Calculated properties

With r²SCAN on HSE06 geometries, we obtain for a Si_{Hf} center in m-HfO2 (charge +1, spin 1/2, about C1 symmetry, nucleus: Hf with 7 O at 2.03 to 2.27 Å, 2.15 Å from the atom with the most spin) (remark: the isotropic part lacks core polarization) an isotropic component of the ¹⁷⁷Hf hyperfine tensor of -8.63 MHz and a ¹⁷⁷Hf anisotropic hyperfine parameter b (A∥ = a + 2b) of 0.69 MHz.